According to transition-state theory with Eckart tunneling on ωB97M-V//ωB97X-D3(BJ), the vapor-phase abstraction reaction of MoOCl$_4$ with hydrogen atoms producing MoOCl$_3$ and HCl (remark: not checked against measurements) has a log₁₀[k$_∞$(100 °C)/(cm³ molec⁻¹ s⁻¹)] of -11.0, a log₁₀[k$_∞$(200 °C)/(cm³ molec⁻¹ s⁻¹)] of -10.8, a log₁₀[k$_∞$(300 °C)/(cm³ molec⁻¹ s⁻¹)] of -10.6 and a log₁₀[k$_∞$(400 °C)/(cm³ molec⁻¹ s⁻¹)] of -10.4. According to transition-state theory with Eckart tunneling on CCSD(T)//ωB97X-D3(BJ), the gas-phase silylation reaction Al(CH$_3$)$_2$Cl + Si$_2$H$_6$ → Al(SiH$_3$)(CH$_3$)Cl + SiH$_3$CH$_3$ (remark: not checked against measurements) has a log₁₀[k$_∞$(100 °C)/(cm³ molec⁻¹ s⁻¹)] of -36.6, a log₁₀[k$_∞$(200 °C)/(cm³ molec⁻¹ s⁻¹)] of -32.1, a log₁₀[k$_∞$(300 °C)/(cm³ molec⁻¹ s⁻¹)] of -29.1 and a log₁₀[k$_∞$(400 °C)/(cm³ molec⁻¹ s⁻¹)] of -27.0. At the transition-state theory with Eckart tunneling on PBE0-D3(BJ)//ωB97X-D3(BJ) level, the gas-phase reaction SiCl3(CH2CH2CH3) + Si(NH2)4 → Si(NH2)3(NHSiCl2(CH2CH2CH3)) + HCl (second reactant: a molecular model of an amino group; surface modeled: silicon nitride) (remark: not checked against measurements) shows a log₁₀[k$_∞$(100 °C)/(cm³ molec⁻¹ s⁻¹)] of -18.7, a log₁₀[k$_∞$(200 °C)/(cm³ molec⁻¹ s⁻¹)] of -18.2, a log₁₀[k$_∞$(300 °C)/(cm³ molec⁻¹ s⁻¹)] of -17.8 and a log₁₀[k$_∞$(400 °C)/(cm³ molec⁻¹ s⁻¹)] of -17.5. At the transition-state theory with Eckart tunneling on r²SCAN-D4//ωB97X-D3(BJ) (ωB97X-V for some structures) level, the gas-phase reaction MoOF4 + cyclo[CH2SiH2CH2SiH2] → MoO(CH2SiH2CH2SiH2F)F3 (second reactant: a molecular model of a carbosilane ring of two Si; surface modeled: a low-k organosilicate) (remark: not checked against measurements) shows a log₁₀[k$_∞$(100 °C)/(cm³ molec⁻¹ s⁻¹)] of -27.4, a log₁₀[k$_∞$(200 °C)/(cm³ molec⁻¹ s⁻¹)] of -24.7, a log₁₀[k$_∞$(300 °C)/(cm³ molec⁻¹ s⁻¹)] of -22.8 and a log₁₀[k$_∞$(400 °C)/(cm³ molec⁻¹ s⁻¹)] of -21.5. At the transition-state theory with Eckart tunneling on r²SCAN-D4//ωB97X-D3(BJ) level, the homogeneous gas reaction MoO$_2$Br$_2$ + H$_2$ → MoH(O)(OH)Br$_2$ (addition route) (remark: not checked against measurements; may be far slower at low pressure) shows a log₁₀[k$_∞$(100 °C)/(cm³ molec⁻¹ s⁻¹)] of -34.4, a log₁₀[k$_∞$(200 °C)/(cm³ molec⁻¹ s⁻¹)] of -29.9, a log₁₀[k$_∞$(300 °C)/(cm³ molec⁻¹ s⁻¹)] of -26.8 and a log₁₀[k$_∞$(400 °C)/(cm³ molec⁻¹ s⁻¹)] of -24.6. At the transition-state theory with Eckart tunneling on PBE0-D3(BJ)//ωB97X-D3(BJ) level, the gas-phase reaction C6H5NH2 + cyclo[NHSiH2NHSiH2] → C6H5NHSiH2NHSiH2NH2 (second reactant: a molecular model of a silazane ring of two Si; surface modeled: silicon nitride) (remark: not checked against measurements; a structure keeps a stray imaginary mode) shows a log₁₀[k$_∞$(100 °C)/(cm³ molec⁻¹ s⁻¹)] of -23.0, a log₁₀[k$_∞$(200 °C)/(cm³ molec⁻¹ s⁻¹)] of -21.4, a log₁₀[k$_∞$(300 °C)/(cm³ molec⁻¹ s⁻¹)] of -20.4 and a log₁₀[k$_∞$(400 °C)/(cm³ molec⁻¹ s⁻¹)] of -19.7. At the transition-state theory with Eckart tunneling on CCSD(T)//ωB97X-D3(BJ) level, the vapor-phase conversion of Rh(CH$_2$CHCH$_2$)(CO)$_2$ into RhH(CH$_2$CHCH$_2$)Cl(CO)$_2$ via HCl oxidative addition (remark: the same calculation in ωB97M-V missed its lab check on rates; may be far slower at low pressure; its basis overbinds saddles with such heavy atoms, so the barrier is probably too low) shows a log₁₀[k$_∞$(100 °C)/(cm³ molec⁻¹ s⁻¹)] of -21.1, a log₁₀[k$_∞$(200 °C)/(cm³ molec⁻¹ s⁻¹)] of -19.4, a log₁₀[k$_∞$(300 °C)/(cm³ molec⁻¹ s⁻¹)] of -18.3 and a log₁₀[k$_∞$(400 °C)/(cm³ molec⁻¹ s⁻¹)] of -17.5. According to transition-state theory with Eckart tunneling on r²SCAN-D4//ωB97X-D3(BJ), the gas-phase protolysis SiF4 + CH3OH → SiF3OCH3 + HF (remark: the same calculation in ωB97M-V missed its lab check on rates) has a log₁₀[k$_∞$(100 °C)/(cm³ molec⁻¹ s⁻¹)] of -23.2, a log₁₀[k$_∞$(200 °C)/(cm³ molec⁻¹ s⁻¹)] of -21.2, a log₁₀[k$_∞$(300 °C)/(cm³ molec⁻¹ s⁻¹)] of -19.8 and a log₁₀[k$_∞$(400 °C)/(cm³ molec⁻¹ s⁻¹)] of -18.9. At the transition-state theory with Eckart tunneling on r²SCAN-D4//ωB97X-D3(BJ) (ωB97X-V for some structures) level, the gas-phase reaction MoOF4 + B(OH)(OSiH3)2 → Mo(OB(OSiH3)2)(OH)F4 (second reactant: a molecular model of boron's hydroxyl; surface modeled: silica) (remark: not checked against measurements) shows a log₁₀[k$_∞$(100 °C)/(cm³ molec⁻¹ s⁻¹)] of -27.2, a log₁₀[k$_∞$(200 °C)/(cm³ molec⁻¹ s⁻¹)] of -24.8, a log₁₀[k$_∞$(300 °C)/(cm³ molec⁻¹ s⁻¹)] of -23.2 and a log₁₀[k$_∞$(400 °C)/(cm³ molec⁻¹ s⁻¹)] of -22.0. According to transition-state theory with Eckart tunneling on PBE0-D3(BJ)//ωB97X-D3(BJ), the protonolysis reaction SiH$_2$I$_2$(g) + HI(g) → SiHI$_3$(g) + H$_2$(g) (remark: the same calculation in ωB97M-V missed its lab check on rates) has a log₁₀[k$_∞$(100 °C)/(cm³ molec⁻¹ s⁻¹)] of -32.2, a log₁₀[k$_∞$(200 °C)/(cm³ molec⁻¹ s⁻¹)] of -28.1, a log₁₀[k$_∞$(300 °C)/(cm³ molec⁻¹ s⁻¹)] of -25.4 and a log₁₀[k$_∞$(400 °C)/(cm³ molec⁻¹ s⁻¹)] of -23.5. According to transition-state theory with Eckart tunneling on ωB97M-V//ωB97X-D3(BJ), the gas-phase oxidative addition Co(CO)2(NO) + H2O → CoH(OH)(CO)2(NO) (remark: this method missed its lab check on rates; spin-contaminated; may be far slower at low pressure) has a log₁₀[k$_∞$(100 °C)/(cm³ molec⁻¹ s⁻¹)] of -33.5, a log₁₀[k$_∞$(200 °C)/(cm³ molec⁻¹ s⁻¹)] of -29.2, a log₁₀[k$_∞$(300 °C)/(cm³ molec⁻¹ s⁻¹)] of -26.4 and a log₁₀[k$_∞$(400 °C)/(cm³ molec⁻¹ s⁻¹)] of -24.3. According to transition-state theory with Eckart tunneling on PBE0-D3(BJ)//ωB97X-D3(BJ), the gas-phase ligand exchange Cu(dmap)2 + Si2H6 → CuH(dmap) + CH3N(CH3)CH2CH(CH3)OSiH2SiH3 (dmap: 1-dimethylamino-2-propoxide) (remark: not checked against measurements) has a log₁₀[k$_∞$(100 °C)/(cm³ molec⁻¹ s⁻¹)] of -17.0, a log₁₀[k$_∞$(200 °C)/(cm³ molec⁻¹ s⁻¹)] of -16.6, a log₁₀[k$_∞$(300 °C)/(cm³ molec⁻¹ s⁻¹)] of -16.3 and a log₁₀[k$_∞$(400 °C)/(cm³ molec⁻¹ s⁻¹)] of -16.1. At the transition-state theory with Eckart tunneling on PBE0-D3(BJ)//ωB97X-D3(BJ) level, the gas-phase silylation reaction SiCl(CH$_3$)$_3$ + SiH$_4$ → CH$_3$SiCl(CH$_3$)SiH$_3$ + CH$_4$ (remark: not checked against measurements) shows a log₁₀[k$_∞$(100 °C)/(cm³ molec⁻¹ s⁻¹)] of -52.8, a log₁₀[k$_∞$(200 °C)/(cm³ molec⁻¹ s⁻¹)] of -44.6, a log₁₀[k$_∞$(300 °C)/(cm³ molec⁻¹ s⁻¹)] of -39.1 and a log₁₀[k$_∞$(400 °C)/(cm³ molec⁻¹ s⁻¹)] of -35.2. At the transition-state theory with Eckart tunneling on ωB97M-V//ωB97X-D3(BJ) level, the gas-phase abstraction SiH2Cl2 + H → SiH2Cl + HCl (remark: part of the path wasn't followed, so the barrier may be higher) shows a log₁₀[k$_∞$(100 °C)/(cm³ molec⁻¹ s⁻¹)] of -18.5, a log₁₀[k$_∞$(200 °C)/(cm³ molec⁻¹ s⁻¹)] of -16.8, a log₁₀[k$_∞$(300 °C)/(cm³ molec⁻¹ s⁻¹)] of -15.6 and a log₁₀[k$_∞$(400 °C)/(cm³ molec⁻¹ s⁻¹)] of -14.8. According to transition-state theory with Eckart tunneling on PBE0-D3(BJ)//ωB97X-D3(BJ), the vapor-phase abstraction reaction of B(CH$_3$)$_3$ with hydrogen atoms producing B(CH$_2$)(CH$_3$)$_2$ and H$_2$ has a log₁₀[k$_∞$(100 °C)/(cm³ molec⁻¹ s⁻¹)] of -11.9, a log₁₀[k$_∞$(200 °C)/(cm³ molec⁻¹ s⁻¹)] of -11.5, a log₁₀[k$_∞$(300 °C)/(cm³ molec⁻¹ s⁻¹)] of -11.2 and a log₁₀[k$_∞$(400 °C)/(cm³ molec⁻¹ s⁻¹)] of -11.0. According to transition-state theory with Eckart tunneling on PW6B95-D3(BJ)//ωB97X-D3(BJ), the gas-phase reaction Ru(C2H5)Cp(CO) + Si(OH)(OSiH3)3 → RuH(OSi(OSiH3)3)(C2H5)Cp(CO) (second reactant: a molecular model of a lone silanol; surface modeled: silica) (remark: not checked against measurements) has a log₁₀[k$_∞$(100 °C)/(cm³ molec⁻¹ s⁻¹)] of -26.7, a log₁₀[k$_∞$(200 °C)/(cm³ molec⁻¹ s⁻¹)] of -24.8, a log₁₀[k$_∞$(300 °C)/(cm³ molec⁻¹ s⁻¹)] of -23.6 and a log₁₀[k$_∞$(400 °C)/(cm³ molec⁻¹ s⁻¹)] of -22.6. At the transition-state theory with Eckart tunneling on r²SCAN-D4//ωB97X-D3(BJ) (ωB97X-V for some structures) level, the gas-phase addition WOF4 + NH3 → W(NH2)(OH)F4 (remark: not checked against measurements; may be far slower at low pressure) shows a log₁₀[k$_∞$(100 °C)/(cm³ molec⁻¹ s⁻¹)] of -26.4, a log₁₀[k$_∞$(200 °C)/(cm³ molec⁻¹ s⁻¹)] of -23.6, a log₁₀[k$_∞$(300 °C)/(cm³ molec⁻¹ s⁻¹)] of -21.7 and a log₁₀[k$_∞$(400 °C)/(cm³ molec⁻¹ s⁻¹)] of -20.4. At the transition-state theory with Eckart tunneling on PW6B95-D3(BJ)//ωB97X-D3(BJ) level, the vapor-phase conversion of Co(CO)$_3$ into CoHI(CO)$_3$ via HI oxidative addition (remark: the same calculation in ωB97M-V missed its lab check on rates; overstated, as the saddle lies below the reactants; may be far slower at low pressure) shows a log₁₀[k$_∞$(100 °C)/(cm³ molec⁻¹ s⁻¹)] of -9.9, a log₁₀[k$_∞$(200 °C)/(cm³ molec⁻¹ s⁻¹)] of -10.3, a log₁₀[k$_∞$(300 °C)/(cm³ molec⁻¹ s⁻¹)] of -10.6 and a log₁₀[k$_∞$(400 °C)/(cm³ molec⁻¹ s⁻¹)] of -10.9. At the transition-state theory with Eckart tunneling on PBE0-D3(BJ)//ωB97X-D3(BJ) level, the protonolysis reaction SiCl$_4$(g) + (CH$_3$)$_3$CNH$_2$(g) → SiCl$_3$NHC(CH$_3$)$_3$(g) + HCl(g) (remark: the same calculation in ωB97M-V missed its lab check on rates) shows a log₁₀[k$_∞$(100 °C)/(cm³ molec⁻¹ s⁻¹)] of -21.8, a log₁₀[k$_∞$(200 °C)/(cm³ molec⁻¹ s⁻¹)] of -20.4, a log₁₀[k$_∞$(300 °C)/(cm³ molec⁻¹ s⁻¹)] of -19.5 and a log₁₀[k$_∞$(400 °C)/(cm³ molec⁻¹ s⁻¹)] of -18.8. At the transition-state theory with Eckart tunneling on r²SCAN-D4//ωB97X-D3(BJ) level, the gas-phase protolysis SiCl(CH3)3 + HCOOH → Si(CH3)3(OCHO) + HCl (remark: the same calculation in ωB97M-V missed its lab check on rates) shows a log₁₀[k$_∞$(100 °C)/(cm³ molec⁻¹ s⁻¹)] of -27.9, a log₁₀[k$_∞$(200 °C)/(cm³ molec⁻¹ s⁻¹)] of -25.2, a log₁₀[k$_∞$(300 °C)/(cm³ molec⁻¹ s⁻¹)] of -23.4 and a log₁₀[k$_∞$(400 °C)/(cm³ molec⁻¹ s⁻¹)] of -22.1. At the transition-state theory with Eckart tunneling on ωB97M-V//ωB97X-D3(BJ) level, the ligand-exchange channel of the gas-phase HfCl$_4$ + SiH$_3$N(CH$_3$)$_2$ reaction leading to Hf(N(CH$_3$)$_2$)Cl$_3$ + SiH$_3$Cl (remark: not checked against measurements) shows a log₁₀[k$_∞$(100 °C)/(cm³ molec⁻¹ s⁻¹)] of -18.9, a log₁₀[k$_∞$(200 °C)/(cm³ molec⁻¹ s⁻¹)] of -18.1, a log₁₀[k$_∞$(300 °C)/(cm³ molec⁻¹ s⁻¹)] of -17.6 and a log₁₀[k$_∞$(400 °C)/(cm³ molec⁻¹ s⁻¹)] of -17.2. According to transition-state theory with Eckart tunneling on PW6B95-D3(BJ)//ωB97X-D3(BJ), the gas-phase reaction HfCpCl3 + cyclo[NHSiH2NHSiH2] → Hf(NHSiH2NHSiH2(cyclo[CHCHCHCHCH]))Cl3 (second reactant: a molecular model of a silazane ring of two Si; surface modeled: silicon nitride) (remark: not checked against measurements; another of the model's groups binds in the highest saddle, which may lie too low; a structure keeps a stray imaginary mode) has a log₁₀[k$_∞$(100 °C)/(cm³ molec⁻¹ s⁻¹)] of -27.3, a log₁₀[k$_∞$(200 °C)/(cm³ molec⁻¹ s⁻¹)] of -25.0, a log₁₀[k$_∞$(300 °C)/(cm³ molec⁻¹ s⁻¹)] of -23.5 and a log₁₀[k$_∞$(400 °C)/(cm³ molec⁻¹ s⁻¹)] of -22.5. At the transition-state theory with Eckart tunneling on CCSD(T)//ωB97X-D3(BJ) level, the gas-phase silylation reaction ZrCl$_4$ + SiH$_2$Cl$_2$ → Zr(SiHCl$_2$)Cl$_3$ + HCl (remark: not checked against measurements; its basis overbinds saddles with such heavy atoms, so the barrier is probably too low) shows a log₁₀[k$_∞$(100 °C)/(cm³ molec⁻¹ s⁻¹)] of -41.6, a log₁₀[k$_∞$(200 °C)/(cm³ molec⁻¹ s⁻¹)] of -35.8, a log₁₀[k$_∞$(300 °C)/(cm³ molec⁻¹ s⁻¹)] of -32.0 and a log₁₀[k$_∞$(400 °C)/(cm³ molec⁻¹ s⁻¹)] of -29.3. At the transition-state theory with Eckart tunneling on r²SCAN-D4//ωB97X-D3(BJ) level, the gas-phase silylation InCl3 + SiH4 → In(SiH3)Cl2 + HCl (remark: not checked against measurements) shows a log₁₀[k$_∞$(100 °C)/(cm³ molec⁻¹ s⁻¹)] of -28.0, a log₁₀[k$_∞$(200 °C)/(cm³ molec⁻¹ s⁻¹)] of -24.7, a log₁₀[k$_∞$(300 °C)/(cm³ molec⁻¹ s⁻¹)] of -22.5 and a log₁₀[k$_∞$(400 °C)/(cm³ molec⁻¹ s⁻¹)] of -21.0.